Calculated properties

Crystal & Space group & Case & Theory & Remark & Result \\
\hline
NiAs-type PtSb & P63/mmc & - & vdW-DF-C09 & - & mean density of states in a window of roughly ±0.2 eV centred on EF 0.481 states/eV per atom; average Fermi velocity 7.506 10⁵ m/s \\
(11-20) CoAl surface & R-3m & 9.4 Å thick film & LDA & - & mean density of states in a window of roughly ±0.2 eV centred on EF 1.053 states/eV per atom; spin polarisation near the Fermi level -40.32 %; maximum site-projected spin moment 0.987 Bohr magnetons \\
NiTe & - & (10-10) film, slab thickness of about 14 Å & PBE+D2 & - & mean density of states in a window of roughly ±0.2 eV centred on EF 0.614 states/eV per atom \\
AlCu & R-3m & (10-10) surface, 4.8 Å film & GGA-PBEsol & - & mean density of states in a window of roughly ±0.2 eV centred on EF 0.470 states/eV per atom \\
HfTiSi2 & P21/m & - & LDA & - & mean density of states in a window of roughly ±0.2 eV centred on EF 0.287 states/eV per atom \\
(110) Ru2GeSi surface & P4/mmm & 8.3 Å thick film & GGA-PBE & - & mean density of states in a window of roughly ±0.2 eV centred on EF 0.457 states/eV per atom \\
(001) r-TiAl2 surface & - & 12.1 Å thick film & r²SCAN & - & mean density of states in a window of roughly ±0.2 eV centred on EF 0.437 states/eV per atom \\
(001) beta-FeB surface & Pnma & 4.0 Å thick film & GGA-PBE & - & mean density of states in a window of roughly ±0.2 eV centred on EF 0.371 states/eV per atom; spin polarisation near the Fermi level -42.01 %; maximum site-projected spin moment 2.345 Bohr magnetons \\
(001) NaTl surface & Fd-3m & 15.0 Å thick film & GGA-PBE & doubtful & mean density of states in a window of roughly ±0.2 eV centred on EF 0.464 states/eV per atom \\
MnFe & P4/mmm & (110) surface, 10.3 Å film & GGA-PBEsol & doubtful & mean density of states in a window of roughly ±0.2 eV centred on EF 1.628 states/eV per atom \\
α-MoSi2 & I4/mmm & (001) surface, 15.6 Å film & LDA & - & mean density of states in a window of roughly ±0.2 eV centred on EF 0.260 states/eV per atom \\
In & - & (001) film, slab thickness of about 13 Å & LDA & doubtful & mean density of states in a window of roughly ±0.2 eV centred on EF 0.647 states/eV per atom \\
(010) TiTaCoAl3 surface & Amm2 & 5.5 Å thick film & r²SCAN & - & mean density of states in a window of roughly ±0.2 eV centred on EF 0.767 states/eV per atom \\
(11-20) YSc surface & P-6m2 & 6.9 Å thick film & GGA-PBEsol & - & mean density of states in a window of roughly ±0.2 eV centred on EF 1.831 states/eV per atom \\
(110) ThSi2-type BaGe2 surface & - & 8.4 Å thick film & GGA-PBE & - & mean density of states in a window of roughly ±0.2 eV centred on EF 0.397 states/eV per atom \\
Fe3CoB2 & Fmm2 & - & r²SCAN & - & mean density of states in a window of roughly ±0.2 eV centred on EF 0.532 states/eV per atom; spin polarisation near the Fermi level -57.96 %; maximum site-projected spin moment 2.497 Bohr magnetons \\